First-principles data

L12 Rh3Ti; PBEsol; average electron speed at the Fermi level 4.046 10⁵ m/s